With HSE, we obtain for a complex of a manganese interstitial and boron at a substitutional site in Si (charge +1, spin 5/2, about C3v symmetry, nucleus: Si with 4 Si at 2.35 to 2.36 Å, 4.64 Å from the atom with the most spin, mean of 3 alike) (remark: the isotropic part lacks core polarization) a ²⁹Si Fermi contact term of -1.64 MHz and an anisotropic part b of the silicon-29 hyperfine interaction (where A∥ = a + 2b) of -0.29 MHz.